{"formula": "orthorhombic BaCaMo4O8", "sg": "Amm2", "xc": "r2SCAN+SOC", "density of states within about 0.4 eV of the Fermi level [states/eV per atom]": 0.303}
{"formula": "monoclinic AlGaS2Se", "sg": "Cm", "case": "+1.2% [010] uniaxial strain", "xc": "DFT-r2SCAN", "lattice constant a [Å]": 12.41, "lattice constant b [Å]": 3.793, "lattice constant c [Å]": 5.440, "density [g/cm³]": 3.429, "mean distance to the nearest neighbour [Å]": 2.263, "shortest distance from S to its first shell of neighbours [Å]": 2.180}